Task: estimate the RPBE//r2SCAN+rVV10 result for the ligand transfer F* + Sn(acac)2 → acac* + SnF(acac), which hands acac to a top Al atom (originally bonded to 5 F) on α-AlF3 (11-20) surface (simulation cell with a 1.39 nm² cross-section parallel to the surface) (remark: not checked against measurements).
Answer: energy of the most stable bound state found, relative to the separated reactants -1.94 eV and ΔE_reaction, most strongly bound state found to noninteracting products 0.76 eV

Q: What does LDA give for polar orthorhombic Hf0.5Zr0.5O2 (Pca2₁) with N on 3.12% of anion sites, charge-compensated by vacancies on 1.56% of O sites ((111)-oriented film at +2% epitaxial strain, biaxial, one Hf16Zr16O61N2 special quasirandom structure, uniform switching through the t-phase) (remark: not checked against measurements)?
A: The ferroelectric switching barrier is 36.0 meV per formula unit, the total energy change on polarization reversal with the dopant configuration frozen is -3.6 meV per formula unit and the Ps = ΔP/2 along the c axis is 47.3 μC/cm2.

Q: What does r2SCAN+rVV10 give for the reaction WF6 → WF5* + F* (dissociative adsorption) on bare Cu2O(111) (calculated in a cell of 1.24 square nanometers) (remark: other bonds change too; charges from the smooth valence density)?
A: The combined Bader charge of the gas-phase-derived atoms at the saddle point is -0.45 e and the total atomic charge from Bader analysis of the atoms that came from the gas, products adsorbed is -0.49 e.

Task: estimate the DD-r2SCAN result for interstitial Fe in β-Si3N4 (space group P63/m) (in its lowest form at each charge) (remark: the supercell may bias an open shell's anisotropy; not checked against measurements).
Answer: formation energy sensitivity to equibiaxial tensile strain in the (001) plane for the defect with charge 0, ∂E_form/∂ε 10 meV/% and formation energy change per unit tensile strain under [100] uniaxial stress, defect charge 0 3 meV/%

Task: estimate the RPBE on rescaled rev-vdW-DF2 geometries result for outward F diffusion at the mixed Si/Ti-terminated (131) surface of C54-TiSi2 (axes a < b < c, the most weakly bound atom of an adsorbed layer of 9.5 F atoms/nm² (7 per cell), with the others left on the surface, from its most stable site 2.15 to 4.3 Å deep to that up to 2.15 Å deep) (remark: not checked against measurements; metastable, as a structure with a displaced host atom lies lower; the saddle leads to a state with a displaced host atom; not the effective barrier, as the route passes a lower minimum that would trap the atom).
Answer: energy of the saddle point relative to the starting site, without zero-point energy 0.73 eV

Q: What does r2SCAN give for a near-interface V_Si at Al2O3/4H-SiC(0001) (in 4H-SiC, 4.0 Å from C-face Al2O3/4H-SiC(000-1) interface 2, site coordinated by 4 C) (remark: one site in one model; a metastable level in HSE06; the defect moves or rebonds away from this site; includes a wider rearrangement of the stack; involves a charge that breaks a bond of the interface's own; not converged with the cell's size; a broken-symmetry spin state; the same calculation in HSE06 missed its lab check)?
A: The (-1/-2) charge transition level above the VBM of 4H-SiC is 1.19 eV.

Q: What does RPBE//r2SCAN+rVV10 give for the etch step (*O)2Si(OH)2 + HF(g) → (*O)SiF(OH)2 + *OH (HF breaking the Si-O back bond) on amorphous SiO2 surface with an OH density of 4.1 nm⁻² (one Si at the site coordinated before the step to O at 1.60, 1.63, 1.64 and 1.64 Å, 1.45 nm² simulation cell) (remark: r2SCAN+rVV10 missed its lab check on barriers; one patch of a glass that a learned potential made; one site of one small amorphous model; the surface is metastable, as it has a lower form)?
A: The activation barrier relative to the adsorbed state is 1.44 eV and the barrier height for the reverse reaction is 1.16 eV.

Q: What does HSE06 give for Hf on Al's site next to interstitial N in wurtzite AlN (space group P63mc) (charge +1, spin 1/2, about C1 symmetry, nucleus: N with 4 Al at 1.86 to 1.90 Å, 3.68 Å from the atom with the most spin, mean of 2 alike)?
A: The ¹⁴N A-tensor eigenvalue of smallest magnitude is 4.46 MHz, the intermediate-magnitude principal value of the ¹⁴N hyperfine tensor is 4.49 MHz, the A(¹⁴N) principal value (largest in magnitude) is 9.38 MHz and the core spin-polarisation contribution to the ¹⁴N Fermi contact term is -1.44 MHz.